Q: What does HSE06 give for the (010) surface of Ga2O3 (Pbcn) (7.5 Å film)?
A: The surface energy is 1.6 J/m².